Compound  Space group  System  Method  Remark  Result
MnFe2Ge  F-43m  (110) surface, 4.0 Å film  DFT-LDA  -  work function 4.70 eV
1T-PdSe2(11-20)  P-3m1, No. 164  5.6 Å thick film  r2SCAN+rVV10  doubtful: it includes the strain energy of another functional's geometry  surface energy 0.93 J/m2